## orthorhombic germanium(II) fluoride in Pnma, orthorhombic, -0.75% biaxial strain in the (001) plane
PBE+D3(BJ) results
total energy per atom referenced to zero strain: 0.288 meV/atom
avg. in-plane stress (+ = tension): -0.328 GPa

## tetragonal SnGe5N8 in I-4, tetragonal
TASK results
effective mass of electrons: 0.22 m₀

## WNb2 in P-3m1, +1% biaxial strain in the (0001) plane
DFT-LDA results
minimum optical phonon frequency ω_min at the Γ point (imaginary modes negative): 144.3 1/cm

## La2TaNbO8 in P2, +0.5% uniaxial strain along [001]
MACE-MPA-0+D3(BJ) (machine-learned potential) results
total energy per atom referenced to zero strain: 0.157 meV/atom
uniaxial stress (+ tensile, − compressive): 0.757 GPa

## rhombohedral zinc tin trioxide in R32, rhombohedral, -1.2% biaxial strain in the (0001) plane
rigid-ion Morse (force field) results
atomic volume: 11 Å³/atom

## cubic perovskite barium titanium oxide, -0.5% uniaxial strain along [110]
PET-OMAD-S (machine-learned potential) results
total energy per atom referenced to zero strain: 0.272 meV/atom
uniaxial stress (+ tensile, − compressive): -1.401 GPa

## rhombohedral Lu4Ti3O12 in R-3, rhombohedral
SevenNet-l3i5 (machine-learned potential) results
atomic volume: 11 Å³/atom

## SrCu2Sb2 in P4/nmm, +1% biaxial strain in the (001) plane
PET-OMAD-S (machine-learned potential) results
atomic volume: 22 Å³/atom